{"compound": "Sr3Al2SnGe", "space_group": "Imm2", "system": "(100) surface, 8.7 Å film", "method": "r²SCAN", "mean distance to the nearest neighbour [Å]": 2.887, "distance between the film's outermost nuclei [Å]": 7.764, "shortest distance between two atoms [Å]": 2.413}
{"compound": "Sn3S4Se2", "space_group": "C2/m", "system": "sheet, 2 layers", "method": "r²SCAN+D3(BJ)", "mean distance to the nearest neighbour [Å]": 2.594, "height between the outermost atoms [Å]": 9.332, "mean spacing of the layers [Å]": 6.088}
{"compound": "ScPo(112̄0) surface", "space_group": "P6₃/mmc, hexagonal", "system": "4.0-Å-thick slab", "method": "r²SCAN", "mean distance to the nearest neighbour [Å]": 2.983, "distance between the film's outermost nuclei [Å]": 2.825, "shortest distance between two atoms [Å]": 2.983}
{"compound": "V4Ru4Ir5", "space_group": "I4/m", "system": "(100) surface, 9.7 Å film", "method": "GGA-PBEsol", "mean distance to the nearest neighbour [Å]": 2.497, "distance between the film's outermost nuclei [Å]": 8.927, "shortest distance between two atoms [Å]": 2.423}